First-principles data

compound, system, functional, remark, result
Al2O3 film on the GaN(0001) substrate, "O vacancy (charge +2; 3.6 Å into the amorphous Al2O3 from the interface at the Ga face (0001) of GaN; nearest its centre are O at 2.1 Å, Al at 2.1 Å and Al at 2.1 Å) in a stack", PBEsol on HSE06 geometries, atoms' shifts narrowly missed their lab check; one small model of the interface; the glass has partly ordered; includes a wider rearrangement of the stack, "initial-state contribution to the defect-induced O 1s binding-energy shift of an atom 3.0 Å from the defect's center 0.69 eV; defect-induced O 1s BE shift without final-state effects (one atom 3.3 Å from the defect center, lower signed value of the 2 site types there) 0.27 eV; defect-induced O 1s XPS binding energy shift in the initial-state approximation for the one atom of the higher-valued of 2 types located 3.3 Å from the center of the defect 0.78 eV; initial-state contribution to the defect-induced O 1s binding-energy shift of an atom 3.4 Å from the defect's center 0.38 eV; initial-state contribution to the defect-induced Al 2p binding-energy shift of an atom 3.5 Å from the defect's center 0.26 eV"
TiN(001)/a-Al2O3/TiN(001) (+5.2 O/nm²), "interstitial H (2.5 Å into the amorphous Al2O3 from the electrode's outer plane; nearest its centre are H at 0.0 Å, O at 1.0 Å and O at 1.5 Å) in a stack", PBEsol on r2SCAN geometries, "atoms' shifts narrowly missed their lab check; one small model of the interface; the stack has a lower, rebuilt form", initial-state contribution to the defect-induced O 1s binding-energy shift of an atom 1.0 Å from the defect's center 1.94 eV; initial-state contribution to the defect-induced O 1s binding-energy shift of an atom 1.5 Å from the defect's center 0.35 eV; initial-state contribution to the defect-induced Al 2p binding-energy shift of an atom 2.1 Å from the defect's center 0.76 eV; initial-state contribution to the defect-induced Al 2p binding-energy shift of an atom 2.3 Å from the defect's center 0.48 eV; initial-state contribution to the defect-induced O 1s binding-energy shift of an atom 2.4 Å from the defect's center 0.03 eV; initial-state contribution to the defect-induced Al 2p binding-energy shift of an atom 2.4 Å from the defect's center 0.43 eV
model 3 of a 4H-SiC slab with SiO2-covered polar surfaces, "C dangling bond (backed by three Si, a C adatom on the hollow site) (charge -1; 0.4 Å into the amorphous SiO2 from the interface at the Si face (0001) of 4H-SiC; nearest its centre are C at 0.0 Å, Si at 1.9 Å and Si at 1.9 Å) in a stack", PBEsol on HSE06 geometries, atoms' shifts narrowly missed their lab check; one small model of the interface, "initial-state contribution to the defect-induced O 1s binding-energy shift of an atom 3.6 Å from the defect's center -0.48 eV; defect-induced ΔEB(Si 2p) (initial state, averaged over 3 atoms 3.7 Å from the defect center) -0.55 eV; defect-induced ΔEB(C 1s) (initial state, averaged over 2 atoms 3.8 Å from the defect center) -0.59 eV"
amorphous Al2O3 on amorphous InGaZnO4, "O vacancy with added N (charge +3; spin moment 2 μB; 2.2 Å into the amorphous Al2O3 from the interface; nearest its centre are N at 0.0 Å, O at 1.2 Å and Al at 2.0 Å) in a stack", PBEsol on HSE06 geometries, atoms' shifts narrowly missed their lab check; one small model of the interface; includes a wider rearrangement of the stack; atoms move off their sites, "initial-state contribution to the defect-induced O 1s binding-energy shift of an atom 1.2 Å from the defect's center 4.13 eV; initial-state contribution to the defect-induced Al 2p binding-energy shift of an atom 2.0 Å from the defect's center 1.19 eV; initial-state contribution to the defect-induced In 3d binding-energy shift of an atom 2.8 Å from the defect's center 1.15 eV; initial-state O 1s binding-energy shift caused by the defect (one atom 2.8 Å from the defect's centre, the 4th highest in value of 4 sorts there) 0.29 eV; change in O 1s binding energy on introducing the defect (initial-state model, single-atom value, 3rd highest among 4 kinds of site 2.8 Å from the defect centre) 0.40 eV; initial-state O 1s BE shift due to the defect for the atom with the 2nd highest of 4 distinct values 2.8 Å from its center 0.59 eV"
SiO2/Si(001) interface at a compressive biaxial strain of 1.5%, "interstitial H (charge +1; 0.5 Å into the amorphous SiO2 from the interface; nearest its centre are H at 0.0 Å, Si at 1.5 Å and O at 2.4 Å) in a stack", PBEsol on HSE06 geometries, atoms' shifts narrowly missed their lab check; one small model of the interface; includes a wider rearrangement of the stack, initial-state contribution to the defect-induced O 1s binding-energy shift of an atom 3.9 Å from the defect's center 0.23 eV
amorphous Al2O3 on β-Ga2O3(-201), "O vacancy with added F (charge +1; 1.1 Å into the β-Ga2O3 from the interface; nearest its centre are F at 0.0 Å, Ga at 1.9 Å and Ga at 1.9 Å) in a stack", PBEsol on HSE06 geometries, atoms' shifts narrowly missed their lab check; one small model of the interface; the glass has partly ordered, "defect-induced ΔEB(O 1s) (initial state, averaged over 3 atoms 3.0 Å from the defect center) 0.44 eV; initial-state contribution to the defect-induced O 1s binding-energy shift of an atom 3.1 Å from the defect's center 0.44 eV; initial-state contribution to the defect-induced Al 2p binding-energy shift of an atom 3.3 Å from the defect's center 0.32 eV"
a-HfO2 on a-InGa3Zn2O8, "O vacancy (charge +2; 2.5 Å into the amorphous InGa3Zn2O8 from the interface; nearest its centre are O at 2.0 Å, O at 2.1 Å and Ga at 2.2 Å) in a stack", PBEsol on HSE06 geometries, atoms' shifts narrowly missed their lab check; one small model of the interface; includes a wider rearrangement of the stack, "initial-state contribution to the defect-induced O 1s binding-energy shift of an atom 3.2 Å from the defect's center 1.23 eV; initial-state contribution to the defect-induced Zn 2p binding-energy shift of an atom 3.4 Å from the defect's center -0.04 eV; defect-induced ΔEB(O 1s) (initial state, averaged over 2 atoms 3.5 Å from the defect center) 0.46 eV; initial-state contribution to the defect-induced Zn 2p binding-energy shift of an atom 3.5 Å from the defect's center 0.25 eV"
HfO2/SiO2 on Si0.75Ge0.25(001) strained to Si, "Si dangling bond (backed by one Ge, one O and one Si) (charge 0; spin moment 1 μB; 0.6 Å into the Si0.75Ge0.25 from the Si0.75Ge0.25/SiO2 interface at the channel's upper face; nearest its centre are Si at 0.0 Å, O at 1.7 Å and Si at 2.3 Å) in a stack", PBEsol on HSE06 geometries, atoms' shifts narrowly missed their lab check; one small model of the interface; the alloy is an ordered stand-in, "defect-induced ΔEB(O 1s) (initial state, averaged over 2 atoms 3.9 Å from the defect center) 0.00 eV; defect-induced ΔEB(Si 2p) (initial state, averaged over 2 atoms 3.9 Å from the defect center) 0.01 eV; initial-state contribution to the defect-induced Si 2p binding-energy shift of an atom 4.0 Å from the defect's center 0.01 eV"